Computed values

Compound, Space group, System, Method, Remark, Specific surface energy [J/m²]
KHg2, Imma, "(110) surface, 4.3 Å film", r2SCAN, -, 0.3
rock-salt ScN, Fm-3m, "(110) surface, 9.6 Å film", LDA, doubtful: it includes the strain energy of another functional's geometry, 3.0
Fe5CoNi2, Cmm2, "(010) surface, 7.7 Å film", vdW-DF-cx, doubtful: it includes the strain energy of another functional's geometry, 3.0
PdNi5, C2/m, "(100) surface, 12.4 Å film", PET-OMat-S (machine-learned potential), -, 2.1
osbornite (TiN), -, "(110) surface plane, 8.9 Å thick film", PBE, doubtful: it includes the strain energy of another functional's geometry, 2.6
CsCl-type NiAl, -, "(110) surface plane, 10.1 Å thick film", PW91, doubtful: it includes the strain energy of another functional's geometry, 1.5
LaNi2P2, I4/mmm, "(100) surface, 7.9 Å film", PBEsol, -, 1.5
HfO2, #61, "(001) surface plane, 10.1 Å thick film", PBEsol, -, 1.8
LiScTe4, #14, "(001) surface plane, 13.9 Å thick film", PET-OMAD-S (machine-learned potential), -, 0.3
HfMoP2, #44, "(010) surface plane, 5.1 Å thick film", PBEsol, doubtful: it includes the strain energy of another functional's geometry, 2.6
ordered Hf0.5Ti0.5GeSi, #22, "(110) surface plane, 8.6 Å thick film", PET-OMat-S (machine-learned potential), -, 1.7
KO3Cl, #62, "(100) surface plane, 20.7 Å thick film", PBE, -, 0.1
FeSi-type AlPt, -, "(001) surface plane, 9.7 Å thick film", PET-OMAD-S (machine-learned potential), -, 1.6
TiVSi4, #38, "(010) surface plane, 5.2 Å thick film", SevenNet-0 (machine-learned potential), -, 1.7
ordered ZnS0.5Se0.5, #156, "(11-20) surface plane, 5.8 Å thick film", LDA, doubtful: it includes the strain energy of another functional's geometry, 0.5
BaSrHgAs2, #156, "(11-20) surface plane, 6.9 Å thick film", SevenNet-l3i5 (machine-learned potential), -, 0.3
tetragonal WSi2, -, "(001) surface plane, 7.9 Å thick film", PBE, -, 2.4
Ru2SnSeS2, #7, "(010) surface plane, 6.0 Å thick film", LDA, doubtful: it includes the strain energy of another functional's geometry, 1.4
ordered NiGe0.5Si0.5, #26, "(010) surface plane, 5.7 Å thick film", MACE-MPA-0 (machine-learned potential), -, 1.8
Si2CGe, #31, "(100) surface plane, 8.2 Å thick film", PBE+D3(BJ), doubtful: it includes the strain energy of another functional's geometry, 0.9
ordered Mg0.5Zn0.5Te, #160, "(11-20) surface plane, 6.6 Å thick film", CHGNet 0.3.0+D3(BJ) (machine-learned potential), -, 0.3
Zn5Se2Te3, R3m, "(11-20) surface, 4.3 Å film", PET-MAD-S 1.6 (machine-learned potential), -, 0.3
MnFePtGa, #216, "(110) surface plane, 6.3 Å thick film", PBEsol, doubtful: it includes the strain energy of another functional's geometry, 2.1
CoAuSi2, #31, "(100) surface plane, 7.0 Å thick film", r2SCAN, doubtful: it includes the strain energy of another functional's geometry, 1.4
Rb2CaH4, I4/mmm, "(001) surface, 14.6 Å film", LDA, doubtful: it includes the strain energy of another functional's geometry, 0.3
GaAl2As3, #44, "(100) surface plane, 12.1 Å thick film", PBE, doubtful: it includes the strain energy of another functional's geometry, 0.7
PtPdSi2, #31, "(100) surface plane, 3.5 Å thick film", rev-vdW-DF2, -, 1.4
Zr2Ti2NbN5, #71, "(010) surface plane, 6.6 Å thick film", r2SCAN, doubtful: it includes the strain energy of another functional's geometry, 1.4
AlCu, #166, "(10-10) surface plane, 7.1 Å thick film", PET-OMat-S (machine-learned potential), -, 1.0
TiS, P-6m2, "(11-20) surface, 8.2 Å film", r2SCAN+rVV10, doubtful: it includes the strain energy of another functional's geometry, 2.0
Ta2O5, #65, "(010) surface plane, 6.6 Å thick film", optB88-vdW, doubtful: it includes the strain energy of another functional's geometry, 0.9
Pb3CdS4, #166, "(11-20) surface plane, 4.1 Å thick film", PBE, -, 0.2